Simulation summary

Crystal & System & Method & Remark & log10 of the uptake selectivity for Mo(110) over SiOCH (ratio of rates) at 250 °C & log10 of the uptake selectivity for Mo(110) over SiOCH (ratio of rates) at 350 °C \\
\hline
bare Mo(110) versus methylated amorphous SiO2 (a model of SiOCH), with 2.8 Si-CH3 and 1.4 OH per nm² & initial uptake of bis(ethylcyclopentadienyl)ruthenium after the inhibitor butanal (100 Pa; a layer with a one-molecule gap in each cell wherever it stays), precursor at 10 Pa & transition-state theory on r²SCAN+rVV10 (no better than guessing on published processes) & this method missed its lab check on sticking probabilities; first steps on ideal surfaces, not a film's selectivity; one patch of a glass that a learned potential made; the slab may have a lower form; this approach missed its lab check on selectivity; uptake on Mo(110) may be too high; uptake on SiOCH may be too high & 3.5 & 2.1 \\